Simulation summary

crystal & symmetry & functional & calculated band-gap energy [eV] \\
\hline
CaF$_{6}$Si & R$\bar{3}$, no. 148 & r²SCAN+D3(BJ)-ATM & 8.86 \\